Calculated properties

* rhombohedral CuSiAsTe (space group R3m, No. 160): HSE formation energy per atom -0.06 eV/atom
* Zr3Nb3N4 (space group R32): PET-OMAD-S (machine-learned potential) formation energy per atom -1.45 eV/atom
* NiPtSn2 (space group P-3m1): r²SCAN formation energy per atom -0.43 eV/atom
* tetragonal AuNi2Sn (space group P4/mmm, No. 123): N12 formation energy per atom -0.24 eV/atom
* tetragonal TiVW2 (space group P4/mmm, No. 123): HSE formation energy per atom 0.05 eV/atom
* SrNiSi2 (space group R3m): SevenNet-0 (machine-learned potential) formation energy per atom -0.54 eV/atom
* hexagonal Ru3Zn (space group P-6m2, No. 187): r²SCAN+rVV10 (remark: doubtful: it includes the strain energy of another functional's geometry) formation energy per atom -0.02 eV/atom
* Mg4Mn4SnSi2Ge (space group I4mm): PET-OMat-S (machine-learned potential) formation energy per atom -0.16 eV/atom
* tetragonal Y4Ti4Pb3Ge (space group I4mm, No. 107): DFT-LDA (remark: doubtful: it includes the strain energy of another functional's geometry) formation energy per atom -0.51 eV/atom
* rhombohedral Mg2ScWO6 (space group R3, No. 146): GGA-PBEsol formation energy per atom -2.70 eV/atom
* orthorhombic NbWPt2 (space group Pmmm, No. 47): r²SCAN formation energy per atom -0.44 eV/atom
* orthorhombic Ti5Pd (space group Cmmm, No. 65): r²SCAN formation energy per atom -0.18 eV/atom